| crystal | case | method | remark | result |
|---|---|---|---|---|
| α-Al2O3 | Ge–La complex (Ge(Al)–La(Al)), charge 0, spin 1/2, about C1 symmetry | PBEsol on HSE06 geometries | this charge is never the stable one | total aluminum spin population 0.02 electrons; total germanium spin population 0.37 electrons; total lanthanum spin population 0.00 electrons; total oxygen spin population 0.61 electrons |
| AlN | Ge–vacancy complex (Ge(Al)–V(N)), charge -1, spin 1/2, about Cs symmetry | DD-PBE0 on HSE06 geometries | this charge is never the stable one | total aluminum spin population 0.60 electrons; total germanium spin population 0.09 electrons; total nitrogen spin population 0.30 electrons |